Computed values

The reaction Si2H6(g) → SiH3* + SiH3* (dissociative adsorption; the two halves go to facing atoms of two dimer rows) at whichever two nearby dimer atoms give the lowest path (bare Si and bare Si) on bare Si(001)-2×1 in a supercell containing four dimers (cell cross-section 1.18 nm² parallel to the surface) was studied in transition-state theory on r2SCAN+rVV10 (remark: this method missed its lab check on barriers; a spin crossing wasn't calculated; a state with two lone dangling bonds may have a lower, spin-polarized form), where its log10 of the surface reaction rate constant in s⁻¹, starting from the adsorbed state, at 800 °C equals 10.2 and its log10 of the surface reaction rate constant in s⁻¹, starting from the adsorbed state, at 1000 °C equals 10.5.